{"compound": "In-Ga-Zn oxide (amorphous, 3:1:2 metal atomic ratio)", "system": "Ga atom (bonded to 4 O; to 5 O without the defect; 2.25 Å from the defect) at an O vacancy holding two H (charge +2; as one H on metal and a hydroxyl; the missing O was bonded to 2 In, 1 Ga and 1 Zn; nearest metals In at 2.0 Å, In at 2.2 Å, Ga at 2.2 Å, Zn at 2.9 Å and Ga at 3.4 Å)", "method": "HSE06 on r2SCAN geometries", "remark": "such values missed their lab check; a learned potential made the glass", "nuclear quadrupole coupling constant C_Q of ⁷¹Ga [MHz]": 12.2}
{"compound": "amorphous InGaZnO4 of low density (5.24 g/cm³)", "system": "Ga atom (bonded to 4 O at 1.81 to 1.89 Å) (the 2nd highest in coupling of 3 such), defect-free, quenched sample 1", "method": "LAK on r2SCAN geometries", "remark": "such values missed their lab check; a learned potential made the glass", "nuclear quadrupole coupling constant C_Q of ⁷¹Ga [MHz]": 14.0}
{"compound": "Ga2O3 (amorphous)", "system": "Ga atom (bonded to 4 O; to 5 O without the defect; 2.07 Å from the defect) at an O vacancy (charge +2; the missing O was bonded to 3 Ga; nearest metals Ga at 2.1 Å, Ga at 2.4 Å, Ga at 3.0 Å, Ga at 3.2 Å and Ga at 3.5 Å)", "method": "r2SCAN", "remark": "such values missed their lab check; a learned potential made the glass; the structure isn't a minimum in HSE06; includes a lasting rearrangement of the glass", "nuclear quadrupole coupling constant C_Q of ⁷¹Ga [MHz]": 24.7, "EFG tensor asymmetry": 0.42}
{"compound": "amorphous InGaO_x (In/Ga = 1/1)", "system": "Ga atom (bonded to 5 O; 3.29 Å from the defect) at interstitial H (charge +1; as a hydroxyl; nearest metals Ga at 2.4 Å, In at 2.6 Å, Ga at 2.9 Å, In at 3.0 Å and In at 3.2 Å)", "method": "HSE06 on r2SCAN geometries", "remark": "such values missed their lab check; a learned potential made the glass", "nuclear quadrupole coupling constant C_Q of ⁷¹Ga [MHz]": -20.5}
{"compound": "In-Ga-Zn oxide (amorphous, 1:3:2 metal atomic ratio)", "system": "Ga atom (bonded to 4 O; 3.29 Å from the defect) at interstitial H (charge +1; as a hydroxyl; nearest metals Ga at 2.3 Å, Zn at 2.4 Å, Ga at 3.3 Å, Zn at 3.3 Å and Zn at 3.4 Å)", "method": "LAK on r2SCAN geometries", "remark": "such values missed their lab check; a learned potential made the glass", "nuclear quadrupole coupling constant C_Q of ⁷¹Ga [MHz]": -18.3}
{"compound": "In-Ga-Zn oxide (amorphous, 1:3:6 metal atomic ratio)", "system": "Ga atom (bonded to 5 O at 1.82 to 2.06 Å), defect-free, quenched sample 4", "method": "LAK on r2SCAN geometries", "remark": "such values missed their lab check; a learned potential made the glass", "nuclear quadrupole coupling constant C_Q of ⁷¹Ga [MHz]": -11.1}
{"compound": "amorphous InGaO_x (In/Ga = 1/5)", "system": "Ga atom (bonded to 5 O; 2.55 Å from the defect) at interstitial H (charge +1; as a hydroxyl; nearest metals Ga at 2.3 Å, Ga at 2.6 Å, Ga at 2.6 Å, Ga at 2.7 Å and Ga at 2.9 Å)", "method": "HSE06 on r2SCAN geometries", "remark": "such values missed their lab check; a learned potential made the glass; the sign means little, as η is near 1", "nuclear quadrupole coupling constant C_Q of ⁷¹Ga [MHz]": 11.6}
{"compound": "amorphous Ga-Zn oxide (Ga:Zn = 1:1)", "system": "Ga atom (bonded to 4 O; 3.36 Å from the defect) at an O vacancy holding one H (charge +1; as H on metal; the missing O was bonded to 1 Ga and 3 Zn; nearest metals Zn at 1.7 Å, Zn at 1.8 Å, Zn at 2.6 Å, Ga at 3.2 Å and Ga at 3.2 Å)", "method": "r2SCAN", "remark": "such values missed their lab check; a learned potential made the glass; includes a lasting rearrangement of the glass; the sign means little, as η is near 1", "nuclear quadrupole coupling constant C_Q of ⁷¹Ga [MHz]": -27.3, "EFG tensor asymmetry": 0.94}
{"compound": "amorphous GaZnO_x (Ga/Zn = 1/2)", "system": "Ga atom (bonded to 4 O at 1.80 to 1.90 Å) (the higher in coupling of 2 such), defect-free, quenched sample 1", "method": "r2SCAN with semicore states", "remark": "such values missed their lab check; a learned potential made the glass; the sign means little, as η is near 1", "nuclear quadrupole coupling constant C_Q of ⁷¹Ga [MHz]": 17.4}
{"compound": "In-Ga-Zn oxide (amorphous, 1:2:1 metal atomic ratio)", "system": "Ga atom (bonded to 4 O and 1 H; to 4 O without the defect; 1.95 Å from the defect) at an O vacancy holding two H (charge 0; as two H on metals; the missing O was bonded to 3 In; nearest metals In at 2.1 Å, In at 2.1 Å, In at 2.1 Å, Ga at 3.2 Å and Zn at 3.7 Å)", "method": "HSE06 on r2SCAN geometries", "remark": "such values missed their lab check; a learned potential made the glass; the sign means little, as η is near 1", "nuclear quadrupole coupling constant C_Q of ⁷¹Ga [MHz]": -15.6}
{"compound": "In-Ga-Zn oxide (amorphous, 2:1:3 metal atomic ratio)", "system": "Ga atom (bonded to 4 O at 1.84 to 1.89 Å) (the lower in coupling of 2 such), defect-free, quenched sample 2", "method": "r2SCAN with semicore states", "remark": "such values missed their lab check; a learned potential made the glass", "nuclear quadrupole coupling constant C_Q of ⁷¹Ga [MHz]": -11.5}
{"compound": "amorphous Ga-Zn oxide (Ga:Zn = 5:1)", "system": "Ga atom (bonded to 5 O at 1.84 to 2.02 Å), defect-free, quenched sample 1", "method": "HSE06 on r2SCAN geometries", "remark": "such values missed their lab check; a learned potential made the glass", "nuclear quadrupole coupling constant C_Q of ⁷¹Ga [MHz]": -12.2}
{"compound": "amorphous InGaO_x (In/Ga = 3/1)", "system": "Ga atom (bonded to 4 O; 3.77 Å from the defect) at an O vacancy holding one H (charge +1; as H on metal; the missing O was bonded to 2 In and 1 Ga; nearest metals Ga at 1.8 Å, In at 2.6 Å, In at 2.6 Å, Ga at 2.9 Å and In at 3.6 Å)", "method": "r2SCAN", "remark": "such values missed their lab check; a learned potential made the glass", "nuclear quadrupole coupling constant C_Q of ⁷¹Ga [MHz]": 12.1, "EFG tensor asymmetry": 0.74}
{"compound": "amorphous In-Ga oxide (In:Ga = 1:2)", "system": "Ga atom (bonded to 5 O; 3.95 Å from the defect) at an O vacancy (charge 0; the missing O was bonded to 2 In and 2 Ga; nearest metals Ga at 1.5 Å, In at 1.9 Å, In at 2.3 Å, Ga at 2.5 Å and Ga at 3.4 Å)", "method": "LAK on r2SCAN geometries", "remark": "such values missed their lab check; a learned potential made the glass", "nuclear quadrupole coupling constant C_Q of ⁷¹Ga [MHz]": 14.2}